Computed values

formula & symmetry & system & theory & result \\
\hline
HfNb$_{5}$N$_{6}$ & #187 & - & DFT-PBEsol & lowest optical phonon at the zone centre (negative if imaginary) 78.58 cm⁻¹; resistivity from phonons at 300 K (in the basal plane) 20.30 μΩ cm; resistivity from phonons at 300 K (along c) 34.47 μΩ cm; electron-phonon coupling constant λ 0.251; electrons' mean free path at 300 K 10.95 nm \\
CaRu$_{2}$SiGe & #107 & - & hybrid DFT (HSE06) & density of states within about 0.2 eV of the Fermi level 0.207 states/eV per atom; shear modulus (Hill average) 65.82 GPa; Young's modulus (Hill average) 165.6 GPa; elastic constant C11 226.2 GPa; elastic constant C12 78.24 GPa; elastic constant C13 70.84 GPa \\
ordered Hf$_{0.75}$Zr$_{0.25}$N & #25 & - & DFT-PBEsol & density of states within about 0.2 eV of the Fermi level 0.263 states/eV per atom; shear modulus (Hill average) 167.6 GPa; Young's modulus (Hill average) 417.9 GPa; Poisson's ratio (Hill average) 0.247; longitudinal speed of sound in a polycrystal 6.363 km/s; transverse speed of sound in a polycrystal 3.689 km/s \\
Sr5MgO6 & C2/m & +2% biaxial strain in the (100) plane & r2SCAN+D3(BJ)-ATM & lowest optical phonon at the zone centre (negative if imaginary) -112.1 cm⁻¹; mean electronic relative permittivity 3.532; long-wavelength refractive index (mean over directions) 1.879 \\
PbWO$_{5}$ & #8 & - & PET-OMat-S (machine-learned potential) & volume 15.7 Å³ per atom \\
HfSn$_{2}$Te$_{6}$ & #164 & - & r2SCAN+D3(BJ) & density of states within about 0.2 eV of the Fermi level 0.254 states/eV per atom \\
V2PdCu & P4/mmm & on the lattice of V2NiCu & vdW-DF-cx & density of states within about 0.2 eV of the Fermi level 0.937 states/eV per atom; mean Fermi velocity 3.675 10⁵ m/s \\
HfPb$_{2}$ & #11 & - & DFT (r2SCAN) & density of states within about 0.4 eV of the Fermi level 0.420 states/eV per atom; highest zone-centre vibration of the computed cell 138.7 cm⁻¹ \\
Rb$_{2}$SbF$_{5}$ & #63 & - & DFT (r2SCAN) & calculated band gap 5.33 eV \\
ordered In$_{0.25}$Al$_{0.75}$P$_{0.5}$As$_{0.5}$ & #35 & - & PET-OMAD-S (machine-learned potential) & volume 22.8 Å³ per atom \\
Co$_{2}$NiPt$_{3}$Cu$_{6}$ & #12 & - & DFT-PBEsol & volume 12.3 Å³ per atom \\
Ti$_{3}$Pb & #63 & - & BEEF-vdW & formation energy -0.02 eV per atom \\
ordered Mg$_{0.25}$Hg$_{0.5}$Zn$_{0.25}$Se & #111 & - & DFT-PBEsol & shear modulus (Hill average) 16.97 GPa; Young's modulus (Hill average) 46.00 GPa; elastic constant C11 67.82 GPa; elastic constant C12 47.01 GPa; elastic constant C13 46.17 GPa \\
TiRhCuSn & #216 & - & MACE-MPA-0 (machine-learned potential) & formation energy -0.44 eV per atom \\
MgSc$_{2}$SiO$_{6}$ & #146 & - & vdW-DF-C09 & calculated band gap 4.60 eV \\
NbRhNi & #107 & - & AM05 & density of states within about 0.2 eV of the Fermi level 0.537 states/eV per atom; mean Fermi velocity 3.497 10⁵ m/s \\